Calculated properties

Sn_Ga point defect close to the interface of amorphous HfO2 on amorphous InGa3Zn2O8, z = 6.3 Å into a-InGa3Zn2O8 (z = 0 at interface 1), bonding neighbors: 5 O
functional: TASK
remark: one site in one model; shallow levels aren't counted
stable charge state across the a-InGa3Zn2O8 band gap: 1 e